First-principles data

Mo<sub>4</sub>PtGaN<sub>2</sub> (P2/m) was studied in DFT (r2SCAN), where its E<sub>f</sub> equals -0.4 eV atom⁻¹.
Within DFT (r2SCAN), HfCuAu (P4/nmm) is found to have an E<sub>f</sub> of -0.3 eV atom⁻¹.
Within DFT (r2SCAN), Ba2Ac5As3S4 (I4/mmm) is found to have a calculated band gap of 0.0 eV.
Within r2SCAN+U+rVV10, MnV<sub>2</sub>F<sub>12</sub> (R-3) (remark: the magnetic order is undecided) is found to have a net spin moment of 0.3 μB per atom.
The (01-11) surface of La<sub>4</sub>O<sub>4</sub>TeS (P-3m1) was studied in DFT (r2SCAN), where its E<sub>surf</sub> equals 0.7 J/m².
Ti3WN5 (R3m) was studied in DFT (r2SCAN), where its net spin moment equals 0.0 μB per atom.
Rh<sub>3</sub>Pt<sub>4</sub>As<sub>10</sub>P<sub>4</sub> (P2<sub>1</sub>/c) was studied in DFT (r2SCAN), where its E<sub>f</sub> equals -0.6 eV atom⁻¹.
The (0001) surface of Mg<sub>2</sub>Ni<sub>3</sub>Cu (R-3m) (no spin) was studied in DFT (r2SCAN), where its workfunction equals 3.5 eV.